First-principles data

When CrPdAgO$_{4}$ in Imma is calculated with r2SCAN+U, the root-mean-square displacement of chromium atoms along a at 298 K is 0.067 angstrom, the rms displacement of Cr along the b axis at 298 K is 0.068 angstrom, the u$_{rms}$ of Cr along c at 298 K is 0.068 angstrom, the root-mean-square displacement of oxygen atoms along a at 298 K is 0.079 angstrom, the rms displacement of O along the b axis at 298 K is 0.077 angstrom and the u$_{rms}$ of O along c at 298 K is 0.078 angstrom.

We ran r2SCAN on Hf$_{2}$MgO$_{5}$ in Cmcm and found that its root-mean-square displacement of oxygen atoms along a at 298 K is 0.094 angstrom, its rms displacement of O along the b axis at 298 K is 0.074 angstrom and its u$_{rms}$ of O along c at 298 K is 0.075 angstrom.

We ran r2SCAN on Cu$_{3}$BiS$_{4}$ in I-42m and found that its u$_{rms}$ of Bi along c at 298 K is 0.119 angstrom, its rms vibrational amplitude of bismuth in a direction perpendicular to c at 298 K is 0.114 angstrom, its u$_{rms}$ of Cu along c at 298 K is 0.125 angstrom, its rms vibrational amplitude of copper in a direction perpendicular to c at 298 K is 0.124 angstrom, its u$_{rms}$ of S along c at 298 K is 0.116 angstrom and its rms vibrational amplitude of sulfur in a direction perpendicular to c at 298 K is 0.117 angstrom.

When GaFeMnO$_{4}$ in Imma is calculated with r2SCAN+U, the root-mean-square displacement of gallium atoms along a at 298 K is 0.062 angstrom, the rms displacement of Ga along the b axis at 298 K is 0.070 angstrom, the u$_{rms}$ of Ga along c at 298 K is 0.066 angstrom, the root-mean-square displacement of oxygen atoms along a at 298 K is 0.072 angstrom, the rms displacement of O along the b axis at 298 K is 0.074 angstrom and the u$_{rms}$ of O along c at 298 K is 0.073 angstrom.

When SnCrPtO$_{6}$ in P4$_{2}$nm is calculated with r2SCAN, the u$_{rms}$ of Pt along c at 298 K is 0.043 angstrom, the rms vibrational amplitude of platinum in a direction perpendicular to c at 298 K is 0.047 angstrom, the u$_{rms}$ of Cr along c at 298 K is 0.049 angstrom, the rms vibrational amplitude of chromium in a direction perpendicular to c at 298 K is 0.056 angstrom, the u$_{rms}$ of Sn along c at 298 K is 0.048 angstrom and the rms vibrational amplitude of tin in a direction perpendicular to c at 298 K is 0.057 angstrom.

When FeCo$_{2}$GeO$_{6}$ in R3 is calculated with r2SCAN+U, the u$_{rms}$ of O along c at 298 K is 0.069 angstrom and the rms vibrational amplitude of oxygen in a direction perpendicular to c at 298 K is 0.064 angstrom.

When LaS2 in Pnma is calculated with r2SCAN, the root-mean-square displacement of lanthanum atoms along a at 298 K is 0.080 angstrom, the rms displacement of La along the b axis at 298 K is 0.085 angstrom, the u$_{rms}$ of La along c at 298 K is 0.083 angstrom, the root-mean-square displacement of sulfur atoms along a at 298 K is 0.091 angstrom, the rms displacement of S along the b axis at 298 K is 0.088 angstrom and the u$_{rms}$ of S along c at 298 K is 0.095 angstrom.

We ran r2SCAN+U on ZrMnCa$_{2}$O$_{6}$ in P2$_{1}$/c and found that its root-mean-square displacement of calcium atoms along a at 298 K is 0.080 angstrom, its rms displacement of Ca along the b axis at 298 K is 0.080 angstrom, its u$_{rms}$ of Ca along c at 298 K is 0.082 angstrom, its root-mean-square displacement of manganese atoms along a at 298 K is 0.051 angstrom, its rms displacement of Mn along the b axis at 298 K is 0.051 angstrom and its u$_{rms}$ of Mn along c at 298 K is 0.051 angstrom.

When ZnSnGe2O6 in C2/c is calculated with r2SCAN, the root-mean-square displacement of zinc atoms along a at 298 K is 0.117 angstrom, the rms displacement of Zn along the b axis at 298 K is 0.155 angstrom, the u$_{rms}$ of Zn along c at 298 K is 0.083 angstrom, the root-mean-square displacement of tin atoms along a at 298 K is 0.119 angstrom, the rms displacement of Sn along the b axis at 298 K is 0.101 angstrom and the u$_{rms}$ of Sn along c at 298 K is 0.102 angstrom.

When LiAlSiO$_{4}$·H$_{2}$O in Pna2$_{1}$ is calculated with r2SCAN, the root-mean-square displacement of oxygen atoms along a at 298 K is 0.114 angstrom, the rms displacement of O along the b axis at 298 K is 0.109 angstrom and the u$_{rms}$ of O along c at 298 K is 0.115 angstrom.

We ran r2SCAN on rhombohedral CaSnN2 in R-3m and found that its u$_{rms}$ of Ca along c at 298 K is 0.071 angstrom, its rms vibrational amplitude of calcium in a direction perpendicular to c at 298 K is 0.068 angstrom, its u$_{rms}$ of Sn along c at 298 K is 0.059 angstrom, its rms vibrational amplitude of tin in a direction perpendicular to c at 298 K is 0.055 angstrom, its u$_{rms}$ of N along c at 298 K is 0.067 angstrom and its rms vibrational amplitude of nitrogen in a direction perpendicular to c at 298 K is 0.066 angstrom.

When high-pressure uranic oxide is calculated with r2SCAN, the root-mean-square displacement of uranium atoms along a at 298 K is 0.061 angstrom, the rms displacement of U along the b axis at 298 K is 0.063 angstrom, the u$_{rms}$ of U along c at 298 K is 0.069 angstrom, the root-mean-square displacement of oxygen atoms along a at 298 K is 0.097 angstrom, the rms displacement of O along the b axis at 298 K is 0.096 angstrom and the u$_{rms}$ of O along c at 298 K is 0.094 angstrom.